Computed values

## HfTi2O6 (P4_2/mnm, No. 136)
r2SCAN with the gap of HSE06, with independent particles results
thin-film extinction coefficient (k) at λ = 532 nm: 0.00
index of refraction of the film at 532 nm: 2.41

## HfGe2N4 (P4_122, No. 91)
r2SCAN with the gap of HSE06, with independent particles results
thin-film extinction coefficient (k) at λ = 532 nm: 0.04
index of refraction of the film at 532 nm: 2.74

## BaCaMgTe3 (Pnma, No. 62)
r2SCAN with the gap of HSE06, with independent particles results
thin-film extinction coefficient (k) at λ = 532 nm: 0.00
index of refraction of the film at 532 nm: 2.62